First-principles data

According to DFT-PBE, Sc9Ni5Ge8 (space group Immm, No. 71) has a heat of formation of -0.8 eV per atom. According to MACE-MPA-0 (machine-learned potential), Ca2NbPbO6 (space group P4/mmm, No. 123) has a heat of formation of -2.2 eV per atom. At the DFT-r2SCAN level, PtBi4 (space group P4/nbm, No. 125) (remark: doubtful: it includes the strain energy of another functional's geometry) shows a heat of formation of -0.1 eV per atom. According to DFT-PBEsol, Ti2Ta2Ru5Al (space group Amm2, No. 38) has a heat of formation of -0.6 eV per atom.